Calculated properties

According to r2SCAN+rVV10 with HSE06 band edges, O substituting for Sb (O$_{Sb}$) in zinc blende aluminum antimonide (remark: spin-orbit coupling matters here, and is left out; a charge may not be stable; this method missed its lab check) has a (1+/0) defect level above the top of the valence band of 0.63 eV, a donor ionization energy (1+/0) of 1.12 eV, an acceptor ionization energy (0/1-) of 0.69 eV and a (0/1-) defect level below the bottom of the conduction band of 1.07 eV.

According to hybrid DFT (HSE06), Ni on Ga's site in zinc-blende GaAs (space group F-43m) (remark: spin-orbit coupling matters here, and is left out; may be too deep; less sure for a partly filled d or f shell; this method missed its lab check) has an acceptor ionization energy (0/1-) of 0.36 eV and a (0/1-) defect level below the bottom of the conduction band of 1.00 eV. As measured, GaAs (F-43m) has a defect level above the valence band of 0.35 eV (for Ni, deep acceptor) and a defect level above the valence band of 0.38 eV (for Ni, 200 to 300 K, acceptor, electrical).

According to rev-vdW-DF2, Ru on Hf's site in free-standing monolayer 1T-HfS2 (remark: such values missed their lab check) has a (1+/0) defect level above the top of the valence band of -0.13 eV, a donor ionization energy (1+/0) of 1.35 eV, an ε(+1/0) vs. vacuum of -6.64 eV, an acceptor ionization energy (0/1-) of 0.46 eV, a (0/1-) defect level below the bottom of the conduction band of 0.76 eV and an ε(0/-1) vs. vacuum of -6.06 eV.

At the r2SCAN with HSE06 band edges level, Ba substituting for Ge (Ba$_{Ge}$) in zinc blende GeSi (remark: not converged with the cell's size) shows an acceptor ionization energy (0/1-) of 0.54 eV and a (0/1-) defect level below the bottom of the conduction band of 0.55 eV.

According to G0W0 from r2SCAN + r2SCAN relaxation energies, an As interstitial defect (As$_{i}$) in sinoite (disilicon dinitride oxide) (remark: a lower state may be missing; the host's gap may be too narrow; not converged with the cell's size; not checked against measurements) has a (1+/0) defect level above the top of the valence band of 3.90 eV and an acceptor ionization energy (0/1-) of 4.55 eV.

At the DD-RSH-CAM level, interstitial As in B-Nb2O5 (space group C2/c) (remark: a lower state may be missing; an unsure finite-size correction; this method missed its lab check) shows a (5+/3+) defect level above the top of the valence band of 3.50 eV and a (5+/3+) defect level below the bottom of the conduction band of 1.47 eV.

At the G0W0 from r2SCAN + r2SCAN relaxation energies level, a C interstitial defect (C$_{i}$) in cubic scandium oxide (space group Ia$\bar{3}$) (remark: a lower state may be missing; the host's gap may be too narrow; not converged with the cell's size; not checked against measurements) shows a (2+/1+) defect level above the top of the valence band of 3.43 eV and a (1+/0) defect level above the top of the valence band of 3.98 eV.

According to hybrid DFT (HSE06), an Ir interstitial defect (Ir$_{i}$) in β-silicon nitride (net magnetization 0 μB (q = +3), 1 μB (q = +2)) has a (3+/2+) defect level above the top of the valence band of 0.56 eV and a (3+/2+) defect level below the bottom of the conduction band of 5.20 eV.